Q: What does PBEsol on HSE06 geometries give for a Ta dopant on a Zr site in monoclinic zirconia [P2$_{1}$/c] (charge 0, spin 1/2, about C1 symmetry, nucleus: Zr with 7 O at 2.06 to 2.27 Å, 3.47 Å from the atom with the most spin) (remark: hardly checked against measurements for such a metal; the isotropic part lacks core polarization)?
A: The axial ⁹¹Zr hyperfine coupling b (A∥ = a + 2b) is -1.04 MHz.

Task: estimate the PBEsol on HSE06 geometries result for a C dopant on an O site paired with a Sc dopant on a Hf site in HZO (HfZrO$_{4}$) [Pc] (polar orthorhombic phase, Hf and Zr in alternate (001) planes, charge 0, spin 1/2, on the O site with 2 Hf and 1 Zr at a mean 2.11 Å, about C1 symmetry, nucleus: Zr with 6 O at 2.04 to 2.34 Å and 1 C at 2.36 Å, 2.36 Å from the atom with the most spin) (remark: this charge is never the stable one; the isotropic part lacks core polarization).
Answer: axial ⁹¹Zr hyperfine coupling b (A∥ = a + 2b) -8.82 MHz